{"compound": "α-cristobalite SiO2(101) surface with 4.9 single silanol groups per nm²", "system": "band of the antisymmetric C-H stretch of CH3 bonded to C (2 modes per cell) at the reacting site after the step O-SiMe3* + ZnEt2 → O-ZnEt* + SiMe3Et (earlier: SiMe3(NMe2) binds at O-H and loses NMe2 as HNMe2), in-plane cell area of 1.6 nm²", "method": "r²SCAN+rVV10", "remark": "such values missed their lab check in r2SCAN+rVV10; the product may have lower forms", "harmonic wavenumber (intensity-weighted mean) [cm-1]": 3073, "anharmonic wavenumber (Morse estimate) [cm-1]": 2941, "harmonic wavenumber with D in place of H [cm-1]": 2274}